When CaMg3Bi3 [R3c] is calculated with r2SCAN meta-GGA, the V/N is 28.4 Å³ per atom.
When magnesium zirconium trioxide (MgZrO3) [R-3] is calculated with r2SCAN+rVV10, the V/N is 11.5 Å³ per atom.